First-principles data

Al₆Mn₅ (space group Immm) by r²SCAN (remark: doubtful) => average volume per atom 14.2 Å3/atom
AuCs₃Ge₄ (space group Pmmn) by HSE06@PBE => calculated energy band gap 1.31 eV
SrMgF4 (space group Cmcm) by PET-MAD-S 1.6 (machine-learned potential) => formation energy from the elements -4.02 eV atom⁻¹
MoWO₅ (space group Pmma) by GGA-PBEsol => lowest Γ-point phonon frequency excluding acoustic modes (imaginary reported as negative) -332.4 1/cm
Co₆NiGe (space group P6̄m2), -0.75% (0001) biaxial strain by r²SCAN => average volume per atom 10.9 Å3/atom
ordered LiSn₀.₅Ge₀.₅S₂ (space group Cm) by DFT-LDA => electron band mass 0.45 m0
Zn₂Ba₂AsSbF₂ (space group P4mm) by GGA-PBEsol => formation energy from the elements -1.86 eV atom⁻¹
Bi₂Sn₃Se₆ (space group P3̄1m) by PET-MAD-S 1.6 (machine-learned potential) => formation energy from the elements -0.37 eV atom⁻¹
GaCo₄ (space group I4/m), -3.6% (001) biaxial strain by r²SCAN => total magnetic moment per atom 1.32 μ_B/atom
Ir₄ScMg (space group F4̄3m), at the lattice parameters of MgYIr₄ by GGA-PBEsol => bulk elastic modulus 189 GPa
TiN (space group P6₃/mmc), at a pressure of 1.5 GPa by HSE => density of states within about 0.2 eV of the Fermi energy 0.224 states/eV per atom
TiScNa₂O₄ (space group P2/m) by MACE-MPA-0 (machine-learned potential) => average volume per atom 11.5 Å3/atom
Mn₂Pt₃Co₄ (space group C2/m), -2.4% (001) biaxial strain by PET-OMat-S (machine-learned potential) => average volume per atom 12.8 Å3/atom
AgCu₃Ni₆Ca₂ (space group Imm2), uniaxial [001] strain of -0.75% by MACE-MPA-0 (machine-learned potential) => average volume per atom 14.8 Å3/atom
Ni₂Ir₃La (space group P6/mmm) by GGA-PBEsol => density of states within about 0.2 eV of the Fermi energy 0.866 states/eV per atom, G_VRH 93.23 GPa, modulus of elasticity (Hill average) 245.3 GPa, elastic stiffness coefficient c11 338.4 GPa, elastic stiffness coefficient c12 180.0 GPa, elastic stiffness coefficient c13 146.4 GPa
Ni₂MnRhSe₈ (space group C2/m) by rVV10 (remark: not the ground state) => average volume per atom 20.0 Å3/atom
Ni3Sb (space group P63/mmc), at 10 GPa by LDA+SOC => density of states within about 0.2 eV of the Fermi energy 0.718 states/eV per atom
Ag₃Ba₂Se₂P₂ (space group I4/mmm) by PET-MAD-S 1.6 (machine-learned potential) => average volume per atom 25.9 Å3/atom
Ag₂Cu₂Rh₃ (space group Cmcm) by r2SCAN+D3(BJ)-ATM (remark: doubtful: it includes the strain energy of another functional's geometry) => formation energy from the elements 0.17 eV atom⁻¹
Ga₃Cu₄MgCa₂ (space group P4̄m2) by r2SCAN+SOC => average volume per atom 18.1 Å3/atom
HgCd4S3Se2 (space group Imm2) by r²SCAN => formation energy from the elements -0.65 eV atom⁻¹
PtCo₃Fe₃Mn (space group Pmm2), +0.8% (010) biaxial strain by PBEsol+DMFT => maximum long-time d-shell magnetic moment in the paramagnetic phase 3.329 μB, largest instantaneous d-shell magnetic moment 3.549 μB
MnFe8Pt2Pd (space group Amm2) by r2SCAN+rVV10 (remark: not the ground state) => spin polarization near the Fermi level -64.51 %, highest spin moment of any atom 3.851 μB
ZrNiLa₂O₆ (space group R3̄), at the lattice parameters of La₂NiTiO₆ by r²SCAN => calculated energy band gap 2.65 eV